Task: estimate the r2SCAN on r2SCAN+rVV10 geometries result for an S atom (bonded to H and C, and to Zr of the surface; donating an H bond to O) of intact adsorbed HexSH on ZrO$_2$($\bar{1}$11) (monoclinic, hydroxylated, bridging OH at 4.5 nm⁻²) (coverage = 0.75/nm2) (remark: at best metastable, as a reacted form is lower).
Answer: atoms-in-molecules (AIM) charge on S in the ground state -0.11 e, Bader charge on core-ionised S, counting the hole's positive charge -0.10 e and Bader electrons gained by the adsorbate upon core-hole creation (overestimates the charge transfer) 0.16

Q: What does r2SCAN give for a suspended 1.35 nm diameter [010]-oriented nanowire of PtSi [Pnma] (34 atoms/cell, cell formula Pt$_{17}$Si$_{17}$) (remark: not checked against measurements)?
A: The per-atom excess energy E$_{exc}$ vs. bulk (0 K) is 0.482 eV atom⁻¹ and the excess energy per unit nominal surface area at 0 K is 1.72 J/m^2.

Q: What does ωB97M-V//r2SCAN+rVV10 give for MoCl5 adsorbed on α-cristobalite SiO2(101) with 4.9 Si-CH3 per nm² (coverage 0.61 per nm², intact) (remark: not checked against measurements; at best metastable, as a reacted form is lower in r2SCAN+rVV10)?
A: The binding energy to the surface (negative if bound) is -0.44 eV.

Task: estimate the r2SCAN+rVV10 on r2SCAN geometries result for an extra Ti atom in porous OSG (SiCOH) with CH3:Si = 2:3 (lowest-energy site per supercell, averaged over supercells) (remark: not checked against measurements; the glass is a bond-switching model).
Answer: (2+/+) charge transition level above the VBM 2.52 eV and (+/0) charge transition level above the VBM 3.60 eV

Task: estimate the r2SCAN result for a regular hafnium–oxygen bond near the interface of monoclinic HfO$_2$(001) on amorphous SiO$_2$ (0.1 Å into the monoclinic HfO2 from interface 2, total charge 0, reaction: among the atoms of Hf-O + H2, a step that breaks Si-O and H-H and forms Si-H, Si-O and O-H) (remark: one path at one site in one model; not checked against measurements).
Answer: energy of the initial state with respect to the neutral site plus free H$_2$ 0.00 eV and final-state energy on the reaction path, measured from the unreacted neutral site and isolated H$_2$ 1.41 eV

Task: estimate the LAK on r2SCAN geometries result for an In atom (with a share of the trapped electrons; neighbours O at 2.11, 2.12 and 2.17 Å; nearest metal In at 2.90 Å; 3.02 Å from the defect) at interstitial H (charge -1; as a hydroxyl; nearest metals Ga at 2.4 Å, In at 2.5 Å, In at 2.8 Å, In at 3.0 Å and In at 3.6 Å) in amorphous In-Ga-Zn oxide (In:Ga:Zn = 3:2:1) (remark: such values missed their lab check, which had only other elements; a learned potential made the glass; it may ionize in a larger cell; metals trap two of the electrons, and in HSE06 such forms are almost never as stable as charge +1).
Answer: ¹¹⁵In quadrupole coupling C_Q (eQV_zz/h) 137 MHz and EFG asymmetry parameter η 0.64

Task: estimate the r2SCAN + T-matrix and Boltzmann transport result for a Co interstitial (Co$_{i}$) in zinc-blende SiC (+1 charge state with 2 unpaired e⁻, excluding scattering by free carriers) (remark: this method missed its lab check on dopants that give free carriers; the defect's scattering is probably a little low; leaves out scattering by the defect's spin or reorientation; may not be converged in the phonon mesh).
Answer: defect concentration at which κ$_{latt}$(300 K) is 10% below its defect-free value 2.3e+18 cm^-3 and defect concentration at which κ$_{latt}$(300 K) is 50% below its defect-free value 5.5e+19 cm^-3

Task: estimate the LAK on r2SCAN geometries result for an H atom (of a hydroxyl; nearest O at 1.039 and 1.48 Å; its O has Zn at 2.06 Å (which has 4 O), In at 2.08 Å (5 O), Zn at 2.26 Å (5 O)) at an O vacancy holding two H (charge +2; as one H on metal and a hydroxyl; the missing O was bonded to 3 In and 1 Zn; nearest metals In at 2.0 Å, Zn at 2.3 Å, In at 2.4 Å, In at 2.8 Å and Zn at 2.8 Å) in amorphous In-Ga-Zn-O (In:Ga:Zn = 2:1:3) (remark: such values missed their lab check, which had only other elements; a learned potential made the glass).
Answer: ²H quadrupole coupling constant C_Q 0.114 MHz and EFG asymmetry parameter η 0.14

Task: estimate the rev-vdW-DF2//r2SCAN+rVV10 result for the reaction In* + F* + CH3SH(g) → In(SCH3)* + HF(g) at a top In atom (originally bonded to 6 F) on (01$\bar{1}$2) surface of InF$_3$ (periodic surface cell, 1.17 nm² in area) (remark: not checked against measurements).
Answer: ΔE$_{rxn}$ for the ligand-uptake step -0.42 eV

Task: estimate the rev-vdW-DF2 result for the band of the O-H stretch of weakly hydrogen-bonded OH bonded to two Hf (the higher in wavenumber of 2 such; 2 modes per cell) at the reacting site after the step O-H* + HfCl4 → O-HfCl3* + HCl on amorphous HfO$_2$ with 6.7 OH/nm² (computational cell 1.2 nm² in area) (remark: such values missed their lab check in r2SCAN+rVV10; one small patch, and a learned potential made the glass; the product may have lower forms).
Answer: intensity-weighted band centre (harmonic) 3612 cm-1

Q: What does r2SCAN+rVV10 give for the reaction O-Sn(iPr)(NMe2)2* + H2O → O-Sn(iPr)(NMe2)(OH)* + HNMe2 (co-reactant's ligand exchange; following O-H* + Sn(iPr)(NMe2)3 → O-Sn(iPr)(NMe2)2* + HNMe2; the grafted Sn is bonded to one O of the surface) on bixbyite In$_2$O$_3$(111) ALD starting surface with 3.4 bridging hydroxyls (OH) per nm² (slab model with a 1.78 nm² lateral cell)?
A: The ZPE shift of the initial-state adsorption energy (before reaction) is 0.12 eV and the zero-point energy correction to the reaction energy from the separated reactants to the separated products is 0.13 eV.

Q: What does ωB97M-V/SMD//B3LYP-D4 give for the intermediate in the aqueous oxidation of the Si-Si bond of SiF3-SiH(SiH3)2 (a cluster model of silicon) by peracetic acid (3 further explicit waters, etchant at 1 mol/L, multistep oxidation; at this point: adduct)?
A: The Wiberg bond index of the Si–Si bond to the leaving group is 0.84, the intrinsic atomic orbital partial charge on the central silicon atom is 1.68 e, the q$_{IAO}$(leaving Si) is -0.09 e and the Wiberg bond index of the newly formed Si–O bond is 0.50.

Q: What does r2SCAN+rVV10 on rescaled rev-vdW-DF2 geometries give for diffusion of subsurface S toward the Sc-terminated ScSi(010) surface (c < a < b setting, S coverage 1.7 nm⁻², lowest-energy subsurface site (depth ≤ 2.15 Å) → lowest-energy surface site) (remark: not checked against measurements; run without spin, though it may be magnetic; metastable, as a structure with a displaced host atom lies over 1 eV lower; a whole plane shifted sideways, so it may depend on the slab's size; a lower route may have been missed; the saddle leads to a state with a displaced host atom; not the effective barrier, as the route passes a lower minimum that would trap the atom)?
A: The transition-state energy relative to the initial state, excluding zero-point energy is 0.02 eV.

Q: What does BEEF-vdW on rescaled rev-vdW-DF2 geometries give for O diffusing outward at the Ru/Si-terminated (110) surface of RuSi in the CsCl structure (the most weakly bound atom of an adsorbed layer of 5.5 O atoms/nm² (4 per cell), with the others left on the surface, from its most stable site 2.15 to 4.3 Å deep to that on the surface) (remark: not checked against measurements; the layer reconstructs the surface, and other reconstructions may be lower; not the effective barrier, as the route passes a lower minimum that would trap the atom)?
A: The transition-state energy relative to the initial state, excluding zero-point energy is 0.41 eV.

Task: estimate the r2SCAN result for ZnSe (F-43m) with a substitutional sodium concentration of 1.4×10²¹ cm⁻³ (6.25% of the zinc sublattice) (periodically repeated neutral dopants, lattice constants fixed at the undoped r2SCAN values, no SOC) (remark: not checked against measurements).
Answer: Fermi velocity relative to that of the undoped band, corrected for supercell zone folding 0.83, spectral weight of the unfolded band at the Fermi surface 77 %, fraction of the band's weight on sodium at the Fermi surface 0.3 % and pre-doping band weight on the replaced atom at E$_F$ 1.4 %

Task: estimate the rev-vdW-DF2 result for a single Cu adatom on monolayer 1T-ZrS2 (remark: the same calculation in r2SCAN+rVV10 missed its lab check on barriers).
Answer: adatom migration barrier for hopping in the most favourable direction 0.518 eV